First-principles data

## Be₂Ta₃(001) surface (space group P4/mbm)
r2SCAN results
specific surface energy: 3.10 J m⁻²